an O vacancy with added 2 H near the interface of amorphous SiO2 on amorphous InGaZnO4 (2.2 Å into the amorphous InGaZnO4 from interface 2) was studied in TASK (remark: one site in one model; the glass itself may hold the carrier; the passivant doesn't stay bonded at the defect; a nearby site is lower; a lower state of another sort isn't counted; includes a wider rearrangement of the stack; an unsure charge correction; the same calculation in HSE06 missed its lab check), where its ε(+4/+2) − E_VBM, a-InGaZnO₄ equals 1.94 eV.
a Ga vacancy with added H near the interface of amorphous HfO₂ on amorphous InGaZnO₄ (1.0 Å into the amorphous InGaZnO4 from interface 1) was studied in HISS (remark: one site in one model; one charge is only metastable; the glass itself may hold the carrier; includes a wider rearrangement of the stack; the same calculation in HSE06 missed its lab check), where its ε(0/-1) − E_VBM, a-InGaZnO₄ equals 4.38 eV.
Within HSE06, N on O's site near the interface of amorphous Al2O3 on amorphous InGaZnO4 (2.7 Å into the amorphous InGaZnO4 from interface 2, at a site bonded to 1 Ga + 2 In + 1 Zn) (remark: one site in one model; a metastable level; the glass itself may hold the carrier; includes a wider rearrangement of the stack; this method missed its lab check) is found to have an ε(+2/+1) − E_VBM, a-InGaZnO₄ of 2.10 eV, a (+2/+1) charge transition level below the CBM of amorphous InGaZnO₄ of 0.52 eV, an ε(+2/+1) − E_VBM, a-Al₂O₃ of 2.00 eV and a (+2/+1) charge transition level below the CBM of amorphous Al₂O₃ of 3.44 eV.